Simulation summary

HfV8Mo3 in P3m1, No. 156, Ta atom occupying a vanadium lattice site (Ta_V) (site 4 of 4), 1/24 substitution
functional: SCAN+rVV10
remark: doubtful: it includes the strain energy of another functional's geometry
substitution energy: 0.51 eV

CsRb2Au3As2 in R-3m, Ag substituting for Au, 1 in 12
functional: GAM
substitution energy: 0.40 eV

Sr2Au5Al5 in Pmmm, No. 47, Pd atom occupying an Au lattice site (Pd_Au) (next to 6 Al), 1/10 substitution
functional: HSE06
substitution energy: -0.75 eV

2H-TaSe2 in P63/mmc, Sc substituting for Ta, 1 in 8
functional: PET-OMat-S (machine-learned potential)
remark: doubtful: it includes the strain energy of another functional's geometry
substitution energy: -0.78 eV

double perovskite Ba2EuSbO6, La atom occupying a Ba lattice site (La_Ba), 1/8 substitution
functional: r2SCAN
substitution energy: -1.61 eV

Sn6SiO8 in F-43m, No. 216, Bi atom occupying a Si lattice site (Bi_Si), 1/4 substitution
functional: SCAN+rVV10
remark: doubtful: it includes the strain energy of another functional's geometry
substitution energy: 7.40 eV

Y5PtTe4 in Fmmm, No. 69, Sc atom occupying an Y lattice site (Sc_Y) (next to 6 Te), 1/15 substitution
functional: PET-OMat-S (machine-learned potential)
substitution energy: 0.55 eV

ScGa2AlN4 in Cmmm, Ge substituting for Ga, 1 in 8
functional: r2SCAN+rVV10
substitution energy: 1.73 eV

Ba2CuO3 in Immm, No. 71, Ti atom occupying a Ba lattice site (Ti_Ba), 1/10 substitution
functional: HSE06
remark: doubtful: the cells may be in different spin or electronic states, so their differences needn't come from the stated change
substitution energy: -3.19 eV

BaHfP2O8 in C2/m, No. 12, As atom occupying a P lattice site (As_P), 1/6 substitution
functional: PET-OMat-S (machine-learned potential)
substitution energy: 4.09 eV

Pt3Al in P4/mbm, No. 127, Zr atom occupying an Al lattice site (Zr_Al), 1/8 substitution
functional: vdW-DF-C09
remark: doubtful: it includes the strain energy of another functional's geometry
substitution energy: -1.53 eV

Y2Pd4CuGa3 in C222, Ni substituting for Pd (site 2 of 3), 1 in 12
functional: r2SCAN
substitution energy: 0.75 eV